First-principles data

InF3 surface with (01-12) orientation, reaction In(NMe2)* + 2 F* → In vacancy + InF2(NMe2)(g) at a top In atom (originally bonded to 6 F), cell area 1.17 nm² / RPBE//r2SCAN+rVV10 (remark: not checked against measurements) / desorption energy (E_des) of the etch product 2.97 eV
HfF4(100) with a single HfF4 unit added, reaction Hf(py)2* + 4 F* → HfF4(py)2(g) (py = pyridine) at the added Hf atom (originally bonded to 6 F), cell area 1.52 nm² / ωB97M-V//r2SCAN+rVV10 (remark: not checked against measurements) / desorption energy (E_des) of the etch product 3.33 eV
m-HfO2(-111) fluorinated to 18.3 F per nm², reaction Hf(HCOO)2* + 2 F* → Hf vacancy + HfF2(HCOO)2(g) at a top Hf atom (originally bonded to already come out onto the surface, 6.3 Å from its site, and has 6 F), with surface reconstruction, 1.31 nm² surface cell / RPBE//r2SCAN+rVV10 (remark: not checked against measurements; the surface has many rebuilt forms, and lower ones may exist; the surface is metastable, as it has a lower form) / desorption energy (E_des) of the etch product 0.96 eV
exposed (100) plane of delta-phase ZnCl2, reaction Zn(Me2amd)* + Cl* → Zn vacancy + ZnCl(Me2amd)(g) (Me2amd = N,N'-dimethylacetamidinate) at a top Zn atom (originally bonded to 4 Cl), cell area 1.82 nm² / RPBE//r2SCAN+rVV10 (remark: not checked against measurements) / desorption energy (E_des) of the etch product 0.78 eV
(100) surface of β-ZrF4, reaction Zr(CO)* + 4 F* → Zr vacancy + ZrF4(CO)(g) at a top Zr atom (originally bonded to 6 F), cell area 1.54 nm² / ωB97M-V//r2SCAN+rVV10 (remark: not checked against measurements) / desorption energy (E_des) of the etch product 3.63 eV
LaF3 surface with (0001) orientation, reaction La(en)* + 3 F* → La vacancy + LaF3(en)(g) (en = ethylenediamine) at a top La atom (originally bonded to 9 F), cell area 1.33 nm² / HSE06-D3(BJ)//r2SCAN+rVV10 (remark: not checked against measurements) / desorption energy (E_des) of the etch product 5.93 eV
fluorinated α-phase Al2O3(0001) with 10.2 F per square nanometre, reaction Al(NH3)2* + 3 F* → Al vacancy + AlF3(NH3)2(g) at a top Al atom (originally bonded to 3 F and 3 O), with surface reconstruction, 1.37 nm² surface cell / rev-vdW-DF2//r2SCAN+rVV10 (remark: not checked against measurements; a state may be metastable; the starting site has a lower form; the surface has many rebuilt forms, and lower ones may exist) / desorption energy (E_des) of the etch product 4.54 eV
clean Y2O3(111), bixbyite (D5_3) structure, reaction YCl3(NH3)* + 3 H* (on O) → Y vacancy holding 3 H + YCl3(NH3)(g) at a top Y atom (originally bonded to 5 O), cell area 1.94 nm² / RPBE//r2SCAN+rVV10 (remark: not checked against measurements; a state may be metastable) / desorption energy (E_des) of the etch product 3.11 eV